BaO6SnSrTi [I-4, tetragonal]
functional: PBEsol0
remark: doubtful: it includes the strain energy of another functional's geometry
energy of mixing from Sr2TiSnO6 and Ba2TiSnO6 in the I4/m structure: 9.831 meV/atom